DFT results

Hf$_4$AlPb (space group I422, tetragonal); optB88-vdW; ΔH$_f$: -0.1 eV/atom
In$_5$AlAs$_3$P$_3$ (space group P3m1, trigonal); DFT-PBEsol; ΔH$_f$: -0.2 eV/atom
Cd2Hg2STe3 (space group R3m); DFT (LDA) (remark: doubtful: it includes the strain energy of another functional's geometry); ΔH$_f$: -0.3 eV/atom
GaAl3P3As (space group Pm); DFT-r2SCAN; ΔH$_f$: -0.7 eV/atom